Task: estimate the transition-state theory on r²SCAN+rVV10 result for the reaction O-[C3H9Si]* + LaCp3 → O-La(C5H5)2* + [C3H9Si]C5H5 (LaCp3 = tris(cyclopentadienyl)lanthanum) at a full inhibitor layer of (dimethylamino)trimethylsilane (bound by SiMe3(NMe2) + H* → SiC3H9* + C2H7N; 2.5 per nm²) on amorphous HfO2 surface bearing 6.7 OH groups per nm² (1.19 nm² cell, gas at 10 Pa) (remark: not checked against measurements; one patch of a glass that a learned potential made; with estimated vibrations).
Answer: log10 of the prefactor of the reaction from the adsorbed state in s⁻¹ (250 °C) 11.5 and log10 of the rate constant of the reaction from the adsorbed state in s⁻¹ (250 °C) -18.9

Q: What does transition-state theory on r²SCAN+rVV10 give for the reaction [C4H9S]* + Ru(EtCp)2 → EtCp* + [C4H9S]Ru(EtCp) (Ru(EtCp)2 = bis(ethylcyclopentadienyl)ruthenium) at a full inhibitor layer of butanethiol (bound by BuSH → C4H9S* + ½ H2; 5.3 per nm²) on W(110) with a (2×1) array of threefold-coordinated O adatoms at a coverage of 0.5 ML (1.70 nm² cell, gas at 10 Pa) (remark: not checked against measurements; an inhibitor lifts off the surface, over an unknown barrier; from a constrained structure, not a true saddle; with estimated vibrations)?
A: The log10 of the prefactor of the reaction from the adsorbed state in s⁻¹ (250 °C) is 13.5 and the log10 of the rate constant of the reaction from the adsorbed state in s⁻¹ (250 °C) is -51.8.

Q: What does transition-state theory on r²SCAN+rVV10 give for the reaction RuCpEt(CO)2 → Ru(C5H5)Et(CO)* + CO (RuCpEt(CO)2 = dicarbonyl(cyclopentadienyl)(ethyl)ruthenium) at a full inhibitor layer of bis(dimethylamino)dimethylsilane (bound by SiMe2(NMe2)2 + H* → SiC4H12N* + C2H7N; 2.1 per nm²) on amorphous SiO2 surface bearing 4.1 OH groups per nm² (1.45 nm² cell, gas at 10 Pa) (remark: not checked against measurements; from a constrained structure, not a true saddle; one patch of a glass that a learned potential made; the slab has a lower form; with estimated vibrations)?
A: The log10 of the prefactor of the reaction from the adsorbed state in s⁻¹ (250 °C) is 13.1 and the log10 of the rate constant of the reaction from the adsorbed state in s⁻¹ (250 °C) is -13.7.

Task: estimate the transition-state theory on r²SCAN+rVV10 result for the reaction WOCl4 → WOCl3* + Cl* at a full inhibitor layer of butanethiol (bound by BuSH → C4H9S* + ½ H2; 5.6 per nm²), less one molecule per cell, on bare TiN(100) slab (1.78 nm² cell, gas at 10 Pa) (remark: not checked against measurements; other bonds change too; the adsorbed precursor is ionized, so this holds only at about one per cell; the inhibitors move aside, over an unknown barrier; the reference layer relaxed to a lower form; the top may be a constrained point on the way into the layer; with estimated vibrations).
Answer: log10 of the prefactor of the reaction from the adsorbed state in s⁻¹ (400 °C) 11.2 and log10 of the rate constant of the reaction from the adsorbed state in s⁻¹ (400 °C) 5.5